{"compound": "reaction CO2* → CO* + O* on Ir(211) precovered with 7.3 CO per nm²", "system": "in-plane cell area 1.09 nm²", "method": "rev-vdW-DF2", "remark": "the layer has a lower arrangement that the search missed; the barrier may be too high, as the path starts above the reactants' lowest state; counts from the reactant's rearranged layer", "r(C···O) of the scissile bond in the transition structure [Å]": 1.72, "abs(ν_imag) at the TS, rigid slab [cm⁻¹]": 396, "net atomic Bader charges summed over the adsorbate in the transition state [e]": -0.75, "ΔE_ZPE‡ for the forward reaction [eV]": -0.07}